First-principles data

| compound | system | functional | remark | result |
|---|---|---|---|---|
| the reaction RuO(tmm)* → Ru(tmm)* + O* on Ru(10-15) | tmm: trimethylenemethane | RPBE//rev-vdW-DF2 | this method puts whole depositions too far uphill | ΔrE for separately adsorbed species -0.18 eV |
| formation of cyclo[C(CH3)(SiH2)CHCHCHCH]* and H* from cyclo[C(CH3)(SiH3)CHCHCHCH]* on the Si termination of PtSi(011) (lattice constants b < a < c) | - | rev-vdW-DF2 | not checked against measurements | ΔrE for separately adsorbed species -1.21 eV |
| step in which adsorbed Al(CH3)2Cl2 and adsorbed NiCl react to give adsorbed Al(CH3)Cl2 and adsorbed Ni(CH3)Cl on Al/Ni-terminated NiAl(110) | - | rev-vdW-DF2 | this method puts whole depositions too far uphill | ΔrE for separately adsorbed species -0.66 eV |
| a-SiO2 (4.1 OH/nm²) | reaction O-[C3H9Si]* + Mo(NtBu)2(NMe2)2 → O-Mo(NtBu)2(NMe2)* + [C3H9Si]NMe2 (Mo(NtBu)2(NMe2)2 = bis(tert-butylimido)bis(dimethylamido)molybdenum) at a full inhibitor layer of (dimethylamino)trimethylsilane (bound by SiMe3(NMe2) + H* → SiC3H9* + C2H7N; 2.8 per nm²), A = 1.45 nm² per cell | r2SCAN+rVV10 | not checked against measurements; one patch of a glass that a learned potential made; the slab has a lower form | final-state energy with products adsorbed, relative to reactants at infinite separation 1.22 eV; net reaction energy with reactants and products at infinite separation 0.14 eV |